carbon (space group Fd-3m), -0.5% biaxial strain in the (001) plane by HSE06+D4 → computed band gap 5.2 eV; vs lab value: unstrained C (diamond, Fd-3m): band gap = 5.45 eV (298 K)
InGaAs2 (space group P3m1), -1% biaxial strain in the (10-10) plane by PET-OMat-S (machine-learned potential) (remark: without LO-TO splitting) → top zone-centre optical mode 235 cm⁻¹